{"compound": "Cs3Ba(AsO4)2", "space_group": "C2/m", "method": "HSE", "computed band gap [eV]": 2.43}